Within r2SCAN with HSE06 band edges, Se vacancy in Cu2CdSiSe2S2 [C2] is found to have a unpaired electrons (charge +2) of 0.00, a unpaired electrons (charge 0) of 0.00 and a unpaired electrons (charge -1) of 1.
Within DFT-HSE06, a Si self-interstitial in sillimanite (Al$_{2}$SiO$_{5}$) is found to have a transition level above valence band (+4/+3) of 2.68 eV, a transition level below conduction band (+4/+3) of 4.39 eV, a transition level above valence band (+1/0) of 4.50 eV, a transition level below conduction band (+1/0) of 2.57 eV, a transition level above valence band (0/-3) of 6.31 eV and a transition level below conduction band (0/-3) of 0.76 eV.
Within r2SCAN+rVV10 with HSE06 band edges, the Se vacancy in rhombohedral ordered Mg$_{0.5}$Zn$_{0.5}$Se [R3m] (lattice site 3a (0 0 0.13), growth environment most favourable for its incorporation) (remark: further charges may be stable) is found to have a formation energy with Fermi level in mid gap of 1.94 eV.
Within DFT-r2SCAN, the neutral Co vacancy in tetragonal CoGa$_{3}$ [P4$_{2}$/mnm] (at the Co-rich extreme) is found to have a defect formation energy of 1.16 eV.
Within DFT-r2SCAN, monoclinic Ag$_{3}$F$_{8}$(10-1) surface [P2$_{1}$/c] (top layer a half layer of Ag, then AgF$_{3}$, from the bulk band edges) is found to have an ionization energy of 8.34 eV.
Within DFT-r2SCAN, the (110) surface of PdSn4 [Ccce] (ending in Sn over Sn and Pd) is found to have an outer atoms move out from slab middle (Sn) of -0.25 Å.
Within DFT-r2SCAN, the neutral Ga vacancy in tetragonal AgGaS$_{2}$ (at the Ga-rich extreme) is found to have a unrelaxed formation energy of 5.38 eV and a change of net moment of 1 μB.
orthorhombic CaYCuSe$_{2}$S(011) surface [Cmcm] (top layer Cu, then Se) was studied in DFT-r2SCAN, where its surface energy equals 0.50 J/m2.
Within DFT-r2SCAN, the (100) facet of orthorhombic LiTiO(PO$_{4}$) (top layer O, then O, Ti, O$_{2}$P and O) is found to have a surface energy of 1.40 J/m2.
Within r2SCAN with HSE06 band edges, a F self-interstitial in monoclinic ZnAu$_{2}$F$_{8}$ [P2$_{1}$/c] is found to have a unpaired electrons (charge +1) of 0.00, a unpaired electrons (charge 0) of 1 and a unpaired electrons (charge -1) of 0.00.
Within DD-RSH-CAM, substitutional C on the O site in orthorhombic MgSe$_{2}$O$_{5}$ [Pbcn] (direct coordinates 0 0.43 0.25, Wyckoff symbol 4c) (remark: further charges may be stable) is found to have a transition level above valence band (+2/+1) of 1.78 eV, a transition level below conduction band (+2/+1) of 4.05 eV, a transition level above valence band (+1/0) of 3.09 eV, a transition level below conduction band (+1/0) of 2.74 eV, a transition level above valence band (0/-2) of 3.64 eV and a transition level below conduction band (0/-2) of 2.19 eV.
cubic Cr$_{3}$RhN(110) surface [Pm-3m] (top layer a half layer of Cr, then CrRhN) was studied in DFT-r2SCAN, where its outer atoms move out from slab middle (Cr) equals -0.28 Å.
monoclinic Er(NO$_{3}$)$_{3}$ [P2$_{1}$/c] was studied in r2SCAN+rVV10 (remark: 4f levels left out), where its exfoliation energy equals 15.7 meV/Å², its exfoliation energy equals 17 meV/atom, its layer ionisation energy equals 8.62 eV, its layer electron affinity equals 4.71 eV and its layer thickness between outermost nuclei equals 9.56 Å.
The (10-1) surface of GeAsTe3 [P21/m] (ending in Te over Te and Ge) was studied in r2SCAN+rVV10, where its outer atoms move out from slab middle (Te) equals 0.03 Å.
monoclinic Li$_{5}$TaO$_{5}$(001) surface [C2/m] (top layer a half layer of Li, then Li and O, from the bulk band edges) was studied in DFT-r2SCAN, where its ionization energy equals 4.49 eV.
Within r2SCAN+rVV10, orthorhombic CuHgSeBr [Pmma] is found to have an energy above hull of 23 meV/atom, a cohesive energy of 2.60 eV/atom, a density of 6.92 g/cm³ and a formation energy with spin-orbit coupling of -0.333 eV/atom. Experiment gives CuHgSeBr (orthorhombic) a density of 6.9 g/cm³ (X-ray density from lattice parameters, X-ray diffraction).
Ti at an interstitial site in polar orthorhombic ZrO$_{2}$ was studied in DFT-HSE06 (remark: further charges may be stable), where its transition level above valence band (+4/+3) equals 2.69 eV, its transition level below conduction band (+4/+3) equals 2.82 eV, its transition level above valence band (+3/+2) equals 3.42 eV, its transition level below conduction band (+3/+2) equals 2.09 eV, its transition level above valence band (+2/+1) equals 4.13 eV and its transition level below conduction band (+2/+1) equals 1.38 eV.
Within DFT-HSE06, tetragonal Cu$_{2}$GaAlSe$_{4}$(103) surface [I-42m] (top layer a half layer of Cu, then Se and Ga, from the bulk band edges) is found to have an electron affinity of 4.13 eV.
The (010) surface of Sr4CoHfO8 [Cmmm] (ending in O over O and 2 Sr) was studied in r2SCAN+U, where its outer atoms move out from slab middle (O) equals 0.00 Å.
Within DFT-HSE06, tetragonal Pd$_{2}$OCl$_{2}$(101) surface [I4$_{1}$/amd] (top layer Cl, then O, from the bulk band edges) is found to have an electron affinity of 4.49 eV.
Within r2SCAN with HSE06 band edges, antisite Cs on the Cd sublattice in orthorhombic CsCdP$_{3}$O$_{9}$ [Pnma] (remark: further charges may be stable) is found to have a unpaired electrons (charge 0) of 1 and a unpaired electrons (charge -1) of 0.00.
Within DFT-r2SCAN, the (110) surface of BeZnGe2As4 [I-4] (ending in As over ZnGe, from the bulk band edges) is found to have an ionization energy of 5.07 eV.
Substitutional Pb on the Tl site in triclinic Tl$_{2}$SiS$_{3}$ [P-1] (crystallographic site 2i, (x, y, z) = (0.31, 0.26, 0.61)) was studied in r2SCAN+rVV10 with HSE06 band edges, where its emission width at 300 K (hole capture at charge 0) equals 0.38 eV.
A vacancy of Hf next to interstitial H in HfO2 [Pca21] was studied in DFT-r2SCAN, where its transition level above valence band (-1/-3) equals 0.82 eV.